{"compound": "polar orthorhombic (Pca21) HfO2 with Mg on 3.12% of the cation sites and compensating vacancies on 1.56% of the O sites", "system": "(001) film at +1% biaxial strain, one quasi-random Hf31MgO63 cell, single domain, axis 1 the long one and 3 along the polarization as counted from fluorite", "method": "r²SCAN", "remark": "not checked against measurements", "C11 [GPa]": 307, "C22 [GPa]": 387, "C33 [GPa]": 385, "C23 [GPa]": 118, "C13 [GPa]": 85, "C12 [GPa]": 104}
{"compound": "trigonal YOF", "system": "W(i)", "method": "DD-RSH-CAM", "remark": "this charge state isn't settled", "r_min(W–O), charge state q = 0 [Å]": 2.25}
{"compound": "In-Ga-O in the amorphous phase (In:Ga at. ratio 2:1)", "system": "In atom (bonded to 6 O at 2.16 to 2.31 Å), defect-free, melt-quenched sample 1", "method": "LAK on r2SCAN geometries", "remark": "such values missed their lab check, which had only other elements; a learned potential made the glass", "¹¹⁵In C_Q [MHz]": -93}
{"compound": "gaseous TaCl2⁺", "system": "triplet, cation of: tantalum dichloride", "method": "ωB97M-V//ωB97X-D3(BJ)", "remark": "the singlet is spin-contaminated, so the true gap is probably about twice this", "E(singlet) − E(triplet) [eV]": 0.14}
{"compound": "clean (0001) surface of β-Si3N4", "system": "C atom (bonded to H and 2 C, and to N of the surface) of intact adsorbed pyridine, 0.67 nm⁻² coverage", "method": "r2SCAN ΔSCF on r2SCAN+rVV10 geometries", "remark": "not checked against measurements; the surface is metastable, as it has a lower form", "core-level C 1s binding-energy shift (relative to C bonded to H and 2 C in gaseous pyridine, 1.39 and 1.39 Å from its heavy neighbours) [eV]": 0.53, "initial-state part of the C 1s shift (relative to C bonded to H and 2 C in gaseous pyridine, 1.39 and 1.39 Å from its heavy neighbours) [eV]": 1.96, "final-state (screening) part of the C 1s shift (relative to C bonded to H and 2 C in gaseous pyridine, 1.39 and 1.39 Å from its heavy neighbours) [eV]": -1.43}
{"compound": "interstitial H in amorphous In-Ga-Zn-O with an In:Ga:Zn atomic ratio of 2:2:1", "system": "charge state -1, H bonded to In (1.75 Å), closest O 2.50 Å away from H", "method": "r²SCAN", "remark": "a learned potential made the glass; this method's wavenumbers just missed their lab check", "highest harmonic wavenumber of H [cm^-1]": 1683, "Bader charge of the hydrogen atom [e]": -0.38}
{"compound": "clean W(110) surface", "system": "reaction Ru(tmm)(CO)3 → C7H5O3Ru* + H* (by C-H scission; Ru(tmm)(CO)3 = tricarbonyl(trimethylenemethane)ruthenium), 1.13 nm² supercell", "method": "rev-vdW-DF2//r2SCAN+rVV10", "remark": "r2SCAN+rVV10 missed its lab check on barriers", "transition-state level, with the zero of energy at the separated reactants [eV]": -5.00}
{"compound": "rutile SnO2", "system": "Ta(Sn), [defect] = 1×10²⁰ cm⁻³, q = +1, ignoring scattering from mobile carriers", "method": "HSE06 (partly with r2SCAN force constants) + T-matrix and Boltzmann transport", "remark": "the same calculation in r2SCAN missed its lab check on dopants that give free carriers; the defect's scattering is probably a little low", "mean defect-induced phonon scattering rate at 1.5 THz [ns⁻¹]": 0.74, "mean defect-induced phonon scattering rate at 2 THz [ns⁻¹]": 6.0, "mean defect-induced phonon scattering rate at 3 THz [ns⁻¹]": 62, "mean defect-induced phonon scattering rate at 4 THz [ns⁻¹]": 42, "mean defect-induced phonon scattering rate at 6 THz [ns⁻¹]": 28, "mean defect-induced phonon scattering rate at 8 THz [ns⁻¹]": 60}
{"compound": "Pca2₁ ZrO2 with 6.25% Ti on the cation sites", "system": "film orientation (001), biaxial strain +1%, alloy model: one Zr30Ti2O64 SQS, domain state: single, tensor axes: 1 = long axis, 3 = P direction from the fluorite reference", "method": "LDA", "remark": "not checked against measurements", "piezoelectric coefficient e33 [C/m²]": -2.49, "piezoelectric coefficient e31 [C/m²]": -2.72, "piezoelectric coefficient e32 [C/m²]": -2.39, "piezoelectric coefficient e15 [C/m²]": -0.52, "piezoelectric coefficient e24 [C/m²]": 0.63}
{"compound": "joint attack of HF and H3O⁺ in water that cleaves the Ge–O bond of Ge(OH)2F-OSiH3 (a molecular model of SiGe oxide)", "system": "1 M pre-complexed etchant, +3 explicit H2O, associative route", "method": "r2SCAN-D4/SMD//B3LYP-D4", "remark": "this method missed its lab check", "ΔG‡(25 °C, largest rise from reactants or any earlier minimum) [kJ mol⁻¹]": 41.3, "log10 of the Eyring rate constant per bond (s⁻¹) at 25 °C and 1 M preassociated etchant": 5.6}
{"compound": "decomposition of chemisorbed or physisorbed CH3C(CH)O to surface-bound CH3CCH and O on N/Ti-terminated TiN(100)", "method": "rev-vdW-DF2", "length of the breaking C-O bond in the transition state [Å]": 2.26, "magnitude of the imaginary frequency at the transition state in the rigid-slab approximation [cm^-1]": 269, "Q_ads^TS (Bader, net) [e]": -0.96, "ZPVE correction to the forward barrier height [eV]": -0.10}
{"compound": "reaction of RhCl(CO)2 with N2H4 to form Rh(NH2NH)(CO)2 and HCl in the gas phase", "method": "transition-state theory with Eckart tunneling on ωB97M-V//ωB97X-D3(BJ)", "remark": "this method missed its lab check on rates; overstated, as the saddle lies below the reactants; the pair may be trapped as a complex", "decadic logarithm of the fraction of reactive collisions in the infinite-pressure limit at 100 °C": -0.9, "decadic logarithm of the fraction of reactive collisions in the infinite-pressure limit at 200 °C": -1.3, "decadic logarithm of the fraction of reactive collisions in the infinite-pressure limit at 300 °C": -2.0, "decadic logarithm of the fraction of reactive collisions in the infinite-pressure limit at 400 °C": -2.6}